First-principles data

* Mg<sub>2</sub>Ir<sub>3</sub>Sb (magnesium iridium antimonide), (10-10) film, thickness t ≈ 8 Å (ordered-cell indices), Cd substitution at the outermost Mg sites: DFT-PBEsol DOS near E<sub>F</sub> (about ±0.2 eV) 0.633 states/eV per atom
* LaPdGeN (space group P4/nmm): EV93 DOS near E<sub>F</sub> (about ±0.2 eV) 0.418 states/eV per atom
* GdTlS<sub>2</sub> (gadolinium thallium sulfide) (space group R-3m): DFT-PBEsol maximum site-projected spin moment 6.922 μ_B
* intermetallic YIrGa (space group Pnma), (001) slab, 11.5 Å thick: r2SCAN+SOC WF 2.97 eV
* BaSeP2O8 (space group C2/m): sX-LDA (remark: doubtful) hole conductivity effective mass (directional harmonic mean) 2.401 m_e
* intermetallic La<sub>3</sub>Ag<sub>2</sub>Al<sub>4</sub>, (001) film, thickness t ≈ 8 Å (ordered-cell indices), In substitution at the outermost Al sites: DFT-PBEsol average nearest-neighbor distance 2.887 angstrom, geometric thickness (center to center of the outermost atoms) 6.026 angstrom, shortest interatomic distance between a substituted site and the remainder of the film 2.816 angstrom
* CuC<sub>4</sub>N<sub>2</sub>H<sub>4</sub>Cl<sub>2</sub> (space group C2/m), sheet, 2-layer slab: rVV10 calculated energy band gap 0.58 eV
* intermetallic Sc<sub>4</sub>ZrNi<sub>5</sub> (space group P4/mmm), (101) slab, 12.2 Å thick: HSE12s WF 3.75 eV